Simulation summary

| Formula | Symmetry | System | Functional | E_vac − E_F [eV] |
|---|---|---|---|---|
| Hf3RhAu2Al3 intermetallic | P-62m | (10-10) surface plane, t_film = 11.5 Å | MS-B86bl | 3.55 |